compound	symmetry	functional	result
HoRuGa3	Pm-3m	DFT (r2SCAN)	average net Bader charge per Ho atom 1.50 e; average net Bader charge per Ru atom -1.00 e; average net Bader charge per Ga atom -0.17 e
In3TeSe3	R-3	r²SCAN+rVV10	average net Bader charge per In atom 0.95 e; average net Bader charge per Te atom -0.64 e; average net Bader charge per Se atom -0.74 e
AcCu2Al	R-3m	DFT (r2SCAN)	average net Bader charge per Ac atom 1.46 e; average net Bader charge per Cu atom -1.20 e; average net Bader charge per Al atom 0.95 e
Al2GeS4	Cccm	DFT (r2SCAN)	average net Bader charge per Al atom 2.35 e; average net Bader charge per Ge atom 1.00 e; average net Bader charge per S atom -1.42 e
NbV3Mn4	Pmmm	DFT (r2SCAN)	average net Bader charge per Nb atom 0.47 e; average net Bader charge per V atom 0.60 e; average net Bader charge per Mn atom -0.57 e
Ti5B2As	I4/mcm	DFT (r2SCAN)	average net Bader charge per Ti atom 1.15 e; average net Bader charge per B atom -1.83 e; average net Bader charge per As atom -2.09 e
Ba12RhAu5	C2/m	r²SCAN+rVV10	average net Bader charge per Ba atom 0.82 e; average net Bader charge per Rh atom -1.89 e; average net Bader charge per Au atom -1.59 e
CsBiMgTe3	P2_1/m	r²SCAN+rVV10	average net Bader charge per Cs atom 0.78 e; average net Bader charge per Bi atom 0.85 e; average net Bader charge per Mg atom 1.59 e; average net Bader charge per Te atom -1.08 e
Ba5Ga2As6	Pbam	r²SCAN+rVV10	average net Bader charge per Ba atom 1.31 e; average net Bader charge per Ga atom 0.47 e; average net Bader charge per As atom -1.25 e
RbTlMn2Br8	P-3	r²SCAN+U+rVV10	average net Bader charge per Rb atom 0.89 e; average net Bader charge per Tl atom 1.15 e; average net Bader charge per Mn atom 1.30 e; average net Bader charge per Br atom -0.58 e
defect chalcopyrite HgAl2Te4	-	r²SCAN+rVV10	average net Bader charge per Hg atom 0.16 e; average net Bader charge per Al atom 1.98 e; average net Bader charge per Te atom -1.03 e
YTiRuSi2	I-4m2	DFT (r2SCAN)	average net Bader charge per Y atom 1.69 e; average net Bader charge per Ti atom 1.33 e; average net Bader charge per Ru atom -1.11 e; average net Bader charge per Si atom -0.95 e